First-principles data

clean Pt(111), reaction Ru(EtCp)(NC4H4) → Ru(NC4H4)* + EtCp* (Ru(EtCp)(NC4H4) = (ethylcyclopentadienyl)(pyrrolyl)ruthenium), lateral cell area: 1.07 nm² by optB88-vdW//r2SCAN+rVV10 (remark: r2SCAN+rVV10 missed its lab check on barriers; crowded by its periodic images; its electronic state is in doubt) → E_TS − E(separated reactants) -1.14 eV, largest barrier from any local minimum along the path 0.84 eV
pristine (100) surface of TiN, tricarbonyl(1,3-cyclohexadiene)ruthenium adsorbed on a full inhibitor layer of 3-hexyne (bound by hexyne → C6H9* + ½ H2; 2.8 per nm²), in-plane cell area 1.78 nm², pressure of the gas 10 Pa by transition-state theory on r2SCAN+rVV10 (remark: not checked against measurements; with estimated vibrations) → log10 of the equilibrium site occupancy (fraction of sites) by the intact molecule at 250 °C, neglecting reactions -9.9
amorphous TiO2 with 4.1 OH per nm², carrying the product of O-H* + Ru(chd)(CO)3 → O-Ru(CO)3(chd·H)*, reaction Ru(CO)3(chd·H)* + H2 → RuH(CO)3* + chd·H2, in-plane cell area 1.46 nm², pressure of the gas 10 Pa by transition-state theory on r2SCAN+rVV10 (remark: not checked against measurements; one patch of a glass that a learned potential made) → log10(k_des/s⁻¹) of the gaseous product at 250 °C 9.6, log10 of the reaction probability at 250 °C -11.5
amorphous Al2O3 with 7.2 OH per nm², carrying the product of O-H* + CoCp(CO)2 → O-Co(CO)2* + CpH, reaction Co(CO)2* + H2 → CoH(CO)2* + H* (with that H on an atom that held the fragment), 1.11 nm² cell by r2SCAN+rVV10 (remark: one patch of a glass that a learned potential made; the slab has a lower form) → q_B(reacting O, TS) from Bader charge analysis -1.59 e, q_B(reacting Co, TS) from Bader charge analysis 0.83 e
bare amorphous HfO2, tricarbonyl(trimethylenemethane)ruthenium adsorbed on a full inhibitor layer of (dimethylamino)trimethylsilane (bound by SiMe3(NMe2) → SiC3H9* + C2H6N*; 0.8 per nm²), 1.19 nm² cell by transition-state theory on HSE06-D3(BJ)//r2SCAN+rVV10 (remark: not checked against measurements; one patch of a glass that a learned potential made; with estimated vibrations) → Arrhenius parameter E_a of molecular desorption at 250 °C 1.07 eV, log10 of the rate constant for non-dissociative desorption in s⁻¹ at 150 °C 5.0, log10 of the rate constant for non-dissociative desorption in s⁻¹ at 250 °C 7.5, log10 of the rate constant for non-dissociative desorption in s⁻¹ at 350 °C 9.1
clean Cu(111), reaction [C6H6N]* + Si2Cl6 → Cl* + [C6H6N]Si(SiCl3)Cl2 at a full inhibitor layer of aniline (bound by aniline → C6H6N* + ½ H2; 5.4 per nm²), lateral cell area: 1.48 nm² by optB88-vdW//r2SCAN+rVV10 (remark: not checked against measurements; a higher saddle may lie on the way; a surface atom is drawn up, over an unknown barrier; an inhibitor lifts off the surface, over an unknown barrier; an unconfirmed saddle) → E_TS − E(separated reactants) 0.95 eV, reaction barrier from the adsorbed state 1.46 eV
Ru(0001)-(2×2)-O (0.25 ML, hcp sites), reaction Ru(EtCp)2 → C14H17Ru* + H* (by C-H scission, on the surface's metal atoms; Ru(EtCp)2 = bis(ethylcyclopentadienyl)ruthenium) at a full inhibitor layer of aniline (bound by aniline → C6H6N* + ½ H2; 4.0 per nm²), lateral cell area: 1.76 nm² by optB88-vdW//r2SCAN+rVV10 (remark: not checked against measurements) → E_TS − E(separated reactants) 1.29 eV, reaction barrier from the adsorbed state 2.14 eV, change in transition-state energy on inhibition, inhibited minus uninhibited, most favourable site on each surface 2.22 eV, energy change of reaction from isolated reactants to adsorbed products 0.67 eV
pristine (110) surface of NiAl, reaction [C4H9S]* + MoO2Cl2 → Cl* + [C4H9S]MoO2Cl at a full inhibitor layer of butanethiol (bound by BuSH → C4H9S* + ½ H2; 6.5 per nm²), in-plane cell area 0.92 nm², pressure of the gas 10 Pa by transition-state theory on optB88-vdW//r2SCAN+rVV10 (remark: not checked against measurements; a lower path may exist; an inhibitor lifts off the surface, over an unknown barrier; from a constrained structure, not a true saddle; includes a rearrangement of the surface; the top may be a constrained point on the way into the layer; with estimated vibrations) → decadic logarithm of the rate coefficient in s⁻¹ for reaction out of the adsorbed state at 400 °C -0.1, log10 of the reaction probability at 400 °C -12.5
bare W(110), reaction [C4H9S]* + WOCl4 → Cl* + [C4H9S]WOCl3 at a full inhibitor layer of butanethiol (bound by BuSH → C4H9S* + ½ H2; 6.1 per nm²), less one molecule per cell,, 1.48 nm² cell by rev-vdW-DF2//r2SCAN+rVV10 (remark: not checked against measurements; from a constrained structure, not a true saddle; the reference layer relaxed to a lower form; the top may be a constrained point on the way into the layer) → E_TS − E(separated reactants) -0.60 eV
amorphous Si₃N₄ film surface with NH₂ and NH site densities of 4.3 and 4.3 nm⁻², respectively, reaction Ru(acac)2(CO)2 → RuC12H14O6* (in which the surface's Si-N bond parts; Ru(acac)2(CO)2 = bis(acetylacetonato)dicarbonylruthenium), lateral cell area: 2.33 nm² by ωB97M-V//r2SCAN+rVV10 (remark: not checked against measurements; its edge-sharing tetrahedra may be unusually reactive; one patch of a glass that a learned potential made; the slab has a lower form) → energy change of reaction from isolated reactants to adsorbed products -0.84 eV
bare Mo(110), reaction MoF6 → MoF5* + F* at a full inhibitor layer of acetylacetone (enol) (bound by Hacac → C5H7O2* + ½ H2; 3.3 per nm²), 1.54 nm² cell by optB88-vdW//r2SCAN+rVV10 (remark: not checked against measurements; the adsorbed precursor is ionized, so this holds only at about one per cell) → reaction barrier from the adsorbed state 1.80 eV
uncovered cubic TaN(100) in a distorted form, reaction hexyne → C6H9* + H* (by C-H scission, with the H going to the surface's N; hexyne = 3-hexyne), lateral cell area: 1.54 nm² by r2SCAN+rVV10 (remark: a structure isn't fully relaxed; the ideal slab's distortion is peculiar to this cell) → H–N separation at the saddle point for the bond that forms 1.29 Å, C–H separation at the saddle point for the bond that breaks 1.52 Å, minimum possible magnitude of the transition state's imaginary frequency 1376 1/cm